Simulation summary

Calculations on monoclinic Hf2HgI2Br2 (C2/m, No. 12) with r2SCAN meta-GGA yield a mean distance from the Hf site to its 8 nearest neighbours of 2.922 Å.